Calculated properties

ordered Hf$_{0.4}$Zr$_{0.2}$Ti$_{0.4}$N(010) surface [Imm2, orthorhombic], 6.6 Å film
functional: PET-OMat-S (machine-learned potential)
γ$_{surf}$: 1.08 J m⁻²

orthorhombic nickel monogermanide(100) surface [Pnma, orthorhombic], 10.6 Å film
functional: PBEsol
γ$_{surf}$: 2.04 J m⁻²